Calculated properties

Formula	Symmetry	Theory	Remark	Magnetic moment [μB/atom]
ScVO4	#13	r2SCAN+U	-	0.00
Sc5Si4	#62	r²SCAN	the magnetic order is undecided	0.15
RbLi3Se2	#12	r2SCAN+rVV10	-	0.00
Mn4RuGe3	#162	r²SCAN	-	1.78
Pd6Al5	#71	revTPSS	-	0.00
Ba2LaSbO6	#148	HSE	-	0.00
Cs2ZnZrSe4	#70	r²SCAN	-	0.00
TiNb4In	Cmmm	r²SCAN	the magnetic order is undecided	0.00
Ta8Mo	#139	r²SCAN	-	0.00
Gd3ONSe2	C2/m	r²SCAN	the magnetic order is undecided	0.00
AuIrTe4	#10	r2SCANh	-	0.00
Sr2Pd2In	C2/c	r2SCAN+rVV10	-	0.00